We ran hybrid DFT (HSE06) on Be1 Ca1 H1 P1 (space group No. 156) and found that its energy of formation is -0.84 eV/atom. We ran PET-OMAD-S (machine-learned potential) on niobium silicide (Nb₅Si₃) (space group No. 140) (+1.5% [100] uniaxial strain) and found that its energy relative to the unstrained cell is 3.015 meV/atom and its uniaxial stress, positive in tension is 4.046 GPa. We ran DFT (PBEsol) on As2 Ga3 In2 Sb3 (space group No. 160) (+1.6% biaxial strain in (0001), no Poisson relaxation) and found that its energy relative to the unstrained cell is 5.205 meV/atom and its mean in-plane stress, positive in tension is 1.845 GPa. We ran DFT (PBEsol) on Ba3 Cl2 O5 Tb2 (space group No. 139) and found that its net moment is 1.00 μB/atom.